Calculated properties

compound; symmetry; method; remark; result
SmRu2Si2; I4/mmm; DFT (r2SCAN); -; volume 16.9 A^3/atom
Cd3MnTe4; Pmm2; r2SCAN+rVV10; without scattering by spins; "κph,a (300 K, r2SCAN BTE) 4.20 W/mK; phonon thermal conductivity along b at room temperature from r²SCAN Boltzmann transport calculations 3.46 W/mK; r2SCAN BTE lattice thermal conductivity along c at room temperature 3.49 W/mK; κL (avg., isotopically pure, 300 K, r2SCAN-BTE) 3.76 W/mK; lattice thermal conductivity along the most conductive direction at room temperature (BTE, r2SCAN) 4.20 W/mK"
HfCoGa2; I4mm; DFT (r2SCAN); -; "ratio of the second-largest to the largest principal plasma energy 1; solar absorptance of a flat surface 48 %; light transmittance τv of a layer of thickness 10 nm under daylight illumination 20 %; −Re(ε)/Im(ε) at a wavelength of 633 nm 0.00; reflectance (633 nm) 51 %; reflectance contrast between polarisations at 633 nm 1 points"
CuPt-ordered Ga₂AsP; R3m, rhombohedral; HSE06+D3; -; formation energy from the elements -0.45 eV/atom
V₄AlSn; P3m1, trigonal; DFT (r2SCAN); -; "maximum atomic magnetic moment μ_max 2.01 Bohr magnetons; net magnetization 0.18 T; spin polarization ratio at the Fermi energy (absolute value) 45 %"
NiAs-type MgTe; P63/mmc; r2SCAN+rVV10; -; magnetic moment per atom 0.00 μB per atom
Zn₅TeSe₄; I-4, tetragonal; r2SCANh; -; magnetic moment per atom 0.00 μB per atom
CaMg₂Al₂N₄; Cm, monoclinic; hybrid DFT (HSE06); -; volume 11.9 A^3/atom